Simulation summary

Within rev-vdW-DF2, In3BN2P2 in P-4m2 is found to have an average DOS within approximately ±0.2 eV of the Fermi level of 0.127 states/eV per atom.
Within LDA, Au4Zn in I4/mmm, tetragonal is found to have an average DOS within approximately ±0.2 eV of the Fermi level of 0.281 states/eV per atom.
Within BEEF-vdW, 1T-MoTe2 (keeping the VTe2 lattice) (remark: doubtful: it relaxed to a cell whose proportions differ from the given one's by over 8%) is found to have an average DOS within approximately ±0.2 eV of the Fermi level of 0.561 states/eV per atom and an average Fermi velocity of 2.468 10⁵ m/s.
Within LDA, ordered Mg0.5Zn0.5Cu in Fm-3m, cubic (keeping the MgAg2Zn lattice) is found to have an average DOS within approximately ±0.2 eV of the Fermi level of 0.286 states/eV per atom, an average Fermi velocity of 11.98 10⁵ m/s, an elastic constant C11 of 48.04 GPa, an elastic constant C12 of 36.45 GPa and an elastic constant C44 of -2.80 GPa.
Within PBEsol, Pd8Ga in I4/mmm, tetragonal is found to have an average DOS within approximately ±0.2 eV of the Fermi level of 1.102 states/eV per atom, a Voigt–Reuss–Hill shear modulus of 51.81 GPa, a VRH Young's modulus of 143.0 GPa, an elastic constant C11 of 292.4 GPa, an elastic constant C12 of 124.5 GPa and an elastic constant C13 of 181.0 GPa.
Within r2SCAN, Tl2Se3 in C2/c, monoclinic is found to have an average DOS within approximately ±0.2 eV of the Fermi level of 0.390 states/eV per atom.
NbVN2 in P3m1 (on the lattice of NbAlN2) was studied in HSE06, where its average DOS within approximately ±0.2 eV of the Fermi level equals 0.295 states/eV per atom and its average Fermi velocity equals 4.270 10⁵ m/s.
Within PBEsol+D3, Hg2GaAl in C2/m (on the lattice of Zn2GaAl) is found to have an average DOS within approximately ±0.2 eV of the Fermi level of 0.300 states/eV per atom and an average Fermi velocity of 12.73 10⁵ m/s.